Calculated properties

scalar-relativistic r²SCAN gives the isolated neutral Sc–Pb diatomic system (sign convention: + for a positive Pb end, state: lowest found) a dipole moment with the atoms 1.3 Å apart of -6.97 D, a dipole moment with the atoms 1.4 Å apart of -6.86 D, a dipole moment with the atoms 1.5 Å apart of -2.94 D, a dipole moment with the atoms 1.6 Å apart of -2.70 D, a dipole moment with the atoms 1.8 Å apart of -2.21 D and a dipole moment with the atoms 2 Å apart of -2.89 D.